First-principles data

At the hybrid DFT (HSE06) level, the point defect Ni(i) in cubic diamond (C) (charge state q = 0) (remark: from a small supercell, whose images affect the defect strongly; rough, as an atom is too loosely held to be harmonic) shows a Ni–C stretching force constant for the 3 nearest C neighbors of 26.4 eV/Å² and a bond-stretching force constant k between Ni and its 4th through 6th closest C atoms of 23.4 eV/Å².